Within DFT (PBEsol), MgCd3S3Te (space group P3m1) is found to have a formation energy of -0.71 eV per atom.
AlCr3ZnMnSe8 (space group R3m, #160) was studied in vdW-DF2 (remark: doubtful: it includes the strain energy of another functional's geometry), where its formation energy equals -0.60 eV per atom.
Within r²SCAN+rVV10, Cu2Ni3Ag (space group P-3m1, #164) is found to have a formation energy of 0.18 eV per atom.
Within DFT-LDA, SnAu4Ag (space group F-43m, #216) is found to have a formation energy of 0.07 eV per atom.